Q: What does GGA-PBEsol give for ScHfP2 (space group R-3m)?
A: The min. optical phonon freq. at Γ (imag. as negative) is 160.0 cm-1, the phonon resistivity ρ_ph perpendicular to c at T = 300 K is 15.87 micro-ohm cm, the phonon-limited electrical resistivity ρ_c at 300 K is 17.14 micro-ohm cm, the EPC constant λ is 0.364 and the electronic mean free path ℓ at 300 K is 7.967 nm.

Task: estimate the r²SCAN result for Mn₃CoSn₈ (space group No. 89).
Answer: min. optical phonon freq. at Γ (imag. as negative) 62.17 cm-1

Task: estimate the GGA-PBEsol result for Rb₂BeO₂ (space group No. 72).
Answer: min. optical phonon freq. at Γ (imag. as negative) 45.33 cm-1, ε_∞ (isotropic average) 3.217 and long-wavelength index of refraction (isotropic average) 1.794

Q: What does BLYP give for Sc₂O₃ (space group No. 194) (using the In₂O₃ cell parameters)?
A: The min. optical phonon freq. at Γ (imag. as negative) is -126.9 cm-1.

Task: estimate the HSE result for ScZrZnCd (space group No. 139).
Answer: min. optical phonon freq. at Γ (imag. as negative) 88.96 cm-1

Q: What does PET-OMat-S+D3(BJ) (machine-learned potential) give for Mg₃ZnSi₂O₈ (space group No. 164)?
A: The min. optical phonon freq. at Γ (imag. as negative) is 128.3 cm-1, the average κ_L at 300 K is 4.988 W/mK, the lattice thermal conductivity perpendicular to the c axis at 300 K is 3.808 W/mK, the lattice thermal conductivity κ_L along c at 300 K is 7.346 W/mK and the Tr(κ_L)/3 at 300 K with zero isotopic mass variance is 5.100 W/mK.

Task: estimate the r2SCAN+D3(BJ) result for IBr (space group No. 14) (at 2 GPa) (remark: doubtful: it relaxed to a cell whose proportions differ from the given one's by over 8%).
Answer: min. optical phonon freq. at Γ (imag. as negative) 22.19 cm-1

Q: What does r²SCAN give for CaYCuSi (space group F-43m)?
A: The min. optical phonon freq. at Γ (imag. as negative) is 89.06 cm-1, the EPC constant λ is 0.384 and the electronic mean free path ℓ at 300 K is 7.529 nm.

Q: What does PET-OMat-S (machine-learned potential) give for ZrNi₂Ag₃ (space group No. 191) (using the ZrNi₂Zn₃ cell parameters)?
A: The min. optical phonon freq. at Γ (imag. as negative) is -105.2 cm-1.

Task: estimate the SevenNet-0 (machine-learned potential) result for ScSn₃C₃N (space group No. 6) (using the GaSn₃C₃N cell parameters).
Answer: min. optical phonon freq. at Γ (imag. as negative) 87.18 cm-1

Task: estimate the PET-OMat-S (machine-learned potential) result for GaIn4As3P2 (space group R3m) (at 1 GPa).
Answer: min. optical phonon freq. at Γ (imag. as negative) 33.15 cm-1

Q: What does HSE give for AgTaCl6 (space group R-3) (+0.75% biaxial strain in the (0001) plane)?
A: The min. optical phonon freq. at Γ (imag. as negative) is 29.11 cm-1.

Q: What does GGA-PBEsol give for rock salt MgO (applied [001]–[110] shear of +3%)?
A: The min. optical phonon freq. at Γ (imag. as negative) is 385.9 cm-1.

Q: What does r²SCAN give for corundum-type In₂S₃?
A: The min. optical phonon freq. at Γ (imag. as negative) is 65.10 cm-1, the average κ_L at 300 K is 3.733 W/mK, the lattice thermal conductivity perpendicular to the c axis at 300 K is 3.427 W/mK, the lattice thermal conductivity κ_L along c at 300 K is 4.343 W/mK and the Tr(κ_L)/3 at 300 K with zero isotopic mass variance is 3.737 W/mK.

Task: estimate the PET-OMat-S (machine-learned potential) result for M'-type GdTaO₄ ((001)-plane biaxial strain: +2%, cell clamped out of plane).
Answer: min. optical phonon freq. at Γ (imag. as negative) 81.38 cm-1

Q: What does r²SCAN give for Fe₂Sb₂O₇ (space group No. 12) (remark: not the ground state)?
A: The min. optical phonon freq. at Γ (imag. as negative) is 75.84 cm-1.

Q: What does rVV10 give for ZrSe₅ (space group No. 63) (uniaxial strain ∥ [001]: -2.4%) (remark: doubtful)?
A: The min. optical phonon freq. at Γ (imag. as negative) is -46.06 cm-1.

Q: What does GGA-PBEsol give for ZrNbVN₃ (space group No. 164)?
A: The min. optical phonon freq. at Γ (imag. as negative) is 79.08 cm-1, the phonon resistivity ρ_ph perpendicular to c at T = 300 K is 26.47 micro-ohm cm, the phonon-limited electrical resistivity ρ_c at 300 K is 64.52 micro-ohm cm, the EPC constant λ is 0.291 and the electronic mean free path ℓ at 300 K is 6.113 nm.

Task: estimate the r²SCAN result for Zr₈Co₂FeNi (space group No. 89).
Answer: min. optical phonon freq. at Γ (imag. as negative) 73.26 cm-1

Task: estimate the r²SCAN result for YTaAs (space group No. 139) ((001)-plane biaxial strain: +2.25%, cell clamped out of plane).
Answer: min. optical phonon freq. at Γ (imag. as negative) 112.7 cm-1

Q: What does PET-OMAD-S (machine-learned potential) give for SrPdAs (space group No. 194)?
A: The min. optical phonon freq. at Γ (imag. as negative) is 61.26 cm-1.

Q: What does r²SCAN give for SrRuTeO6 (space group P312) (at 10 GPa)?
A: The min. optical phonon freq. at Γ (imag. as negative) is 122.3 cm-1.

Q: What does PET-OMat-S (machine-learned potential) give for IrPt₂Cu (space group No. 47)?
A: The min. optical phonon freq. at Γ (imag. as negative) is 92.90 cm-1.

Q: What does GGA-PBEsol give for Ca₄Pt (space group No. 221)?
A: The min. optical phonon freq. at Γ (imag. as negative) is 55.33 cm-1.

Q: What does PET-MAD-S 1.6 (machine-learned potential) give for Ta3Mo5 (space group Fmmm)?
A: The min. optical phonon freq. at Γ (imag. as negative) is 113.1 cm-1.

Q: What does PET-MAD-S 1.6 (machine-learned potential) give for NaLiAgBi (space group No. 216)?
A: The min. optical phonon freq. at Γ (imag. as negative) is 77.66 cm-1.

Q: What does GGA-PBEsol give for PdTeO₄ (space group No. 15)?
A: The min. optical phonon freq. at Γ (imag. as negative) is 100.6 cm-1.

Task: estimate the HSE result for Cd₃HgS₃Te (space group No. 160).
Answer: min. optical phonon freq. at Γ (imag. as negative) 31.98 cm-1

Task: estimate the DFT-LDA result for CaAl₂Se₄ (space group No. 97).
Answer: min. optical phonon freq. at Γ (imag. as negative) 63.96 cm-1

Q: What does r²SCAN give for Cd₂ZnSeTe₂ (space group No. 44)?
A: The min. optical phonon freq. at Γ (imag. as negative) is 34.24 cm-1, the average κ_L at 300 K is 3.755 W/mK and the Tr(κ_L)/3 at 300 K with zero isotopic mass variance is 3.816 W/mK.

Q: What does HSE give for Pd6In3Tl2Ga (space group Cmmm)?
A: The min. optical phonon freq. at Γ (imag. as negative) is 35.90 cm-1.

Q: What does r²SCAN give for Ba₄PI₄Br (space group No. 12) ((100)-plane biaxial strain: +1.6%, cell clamped out of plane)?
A: The min. optical phonon freq. at Γ (imag. as negative) is 18.99 cm-1, the ε_∞ (isotropic average) is 3.682 and the long-wavelength index of refraction (isotropic average) is 1.919.